When InTlO₂Cl₂ [Pmm2] is calculated with r2SCAN+rVV10, the formation energy is -1.29 eV/atom.
We ran HSE06+D3 on HgCdO2 [C2/m] and found that its calculated band gap is 2.06 eV.
When Li2V4O9 [P4/n] is calculated with r2SCAN+U+rVV10, the density is 2.62 g/cm³.
We ran DFT-r2SCAN on AlLa₃ [P6₃/mmc] (remark: the magnetic order is undecided) and found that its net magnetic moment is 0.22 μB/atom.
We ran DFT-r2SCAN on Li6ZnO4 [P42/nmc] and found that its net magnetic moment is 0.00 μB/atom.
We ran DFT-HSE06 on dolomite-type BaTi(BO3)2 [R-3] and found that its calculated least direct gap is 4.24 eV.
When Mg2FeH6 [Fm-3m] is calculated with DFT-PBE, the density is 2.79 g/cm³, the energy above competing phases is -118 meV/atom and the cohesive energy is 2.69 eV/atom. In the lab, it shows a density of 2.72 g/cm³.
When ReP2H8I6 [Fm-3m] is calculated with r2SCAN+rVV10, the density is 4.41 g/cm³, the energy above competing phases is 13 meV/atom and the cohesive energy is 2.60 eV/atom.
When RbPoF₅ [I4mm] is calculated with DFT-r2SCAN, the volume is 32.2 Å³/atom.
We ran DFT-PBE on Fe₆LiGe₆ [P6/mmm] and found that its formation energy is -0.20 eV/atom.
When LaPS [Imm2] is calculated with DFT-PBE, the density is 4.89 g/cm³, the energy above competing phases is 56 meV/atom and the cohesive energy is 5.21 eV/atom.
We ran DFT-PBE on Cr₃AlO₆ [R3] and found that its calculated band gap is 1.69 eV.
We ran DFT-r2SCAN on InCu₂Ti₂ [I4/mmm] (NSP calculation) and found that its shear modulus is 54 GPa and its Young's modulus is 142 GPa.
When Cd₃LiKS₄ [R3m] is calculated with HSEsol, the volume is 23.5 Å³/atom.
We ran DFT-r2SCAN on CsCl-type HfN [Pm-3m] and found that its density is 14.49 g/cm³, its energy above competing phases is 1061 meV/atom, its cohesive energy is 6.43 eV/atom and its states at Fermi level is 0.48 per eV per atom. In the lab, HfN (Fm-3m) shows a cohesive energy of 371 kcal/mol. In the lab, HfN (cubic, Fm-3m) shows a density of 13.9 g/cm³.
When AlNiFeTi [P4/nmm] is calculated with DFT-r2SCAN, the volume is 12.2 Å³/atom.
We ran DFT-PBE on half-Heusler MgLiSb and found that its density is 3.46 g/cm³, its energy above competing phases is 184 meV/atom and its cohesive energy is 2.32 eV/atom.
When GaPtHf [P6̄2c] is calculated with DFT-r2SCAN, the volume is 17.2 Å³/atom.
We ran DFT-HSE06 on PbKP [P6₃mc] and found that its calculated least direct gap is 1.03 eV.
When PbLi₂S₃ [Cmc2₁] is calculated with r2SCAN+rVV10, the density is 3.86 g/cm³, the energy above competing phases is 137 meV/atom and the cohesive energy is 3.44 eV/atom.
We ran DFT-r2SCAN on Pt₂Co₃Y [P6/mmm] and found that its calculated band gap is 0.00 eV.
When tetragonal SnZnNa₂S₄ is calculated with r2SCAN+rVV10, the volume is 23.9 Å³/atom.
When TaEuO₄ [P2/c] is calculated with DFT-r2SCAN, the density is 8.65 g/cm³, the energy above competing phases is -45 meV/atom and the cohesive energy is 6.84 eV/atom.
When RhCu2 [P-3m1] is calculated with DFT-r2SCAN, the density is 10.26 g/cm³, the energy above competing phases is 37 meV/atom, the cohesive energy is 4.37 eV/atom and the states at Fermi level is 0.71 per eV per atom.
When Ni3Fe2Te2O12 [R3] is calculated with DFT-r2SCAN, the largest atomic moment is 3.87 μB, the magnetisation is 0.00 T and the lead of parallel spins over the best other order is -87 meV per magnetic atom.
We ran r2SCAN+D4 on C3NBr [P21/m] and found that its formation energy is 0.80 eV/atom.
We ran PBEsol+DMFT at 600 K on NiAsO₄ [P3₁21] (double counting: following, kelvin: 600) and found that its magnetic ions' share of the states at the poorer edge of the gap by DMFT, taken as 0 if there is no gap or a wide band sets it is 48 %.
When RuMnYO₆ [P3̄1c] is calculated with DFT-r2SCAN, the largest atomic moment is 2.46 μB, the magnetisation is 0.00 T and the lead of parallel spins over the best other order is -45 meV per magnetic atom.
We ran DFT-HSE06 on monoclinic YLiO₂ and found that its calculated band gap is 5.80 eV.
We ran r2SCAN+U on VCa₂O₄ [Cmce] and found that its largest atomic moment is 0.75 μB, its magnetisation is 0.00 T and its lead of parallel spins over the best other order is -41 meV per magnetic atom.
We ran r2SCAN+rVV10 on FeOCl [Pca2₁] and found that its largest atomic moment is 3.56 μB, its magnetisation is 0.00 T and its lead of parallel spins over the best other order is -296 meV per magnetic atom.
We ran DFT-r2SCAN on LaPO [P2₁/m] and found that its density is 4.91 g/cm³, its energy above competing phases is 47 meV/atom, its cohesive energy is 5.90 eV/atom and its states at Fermi level is 0.04 per eV per atom.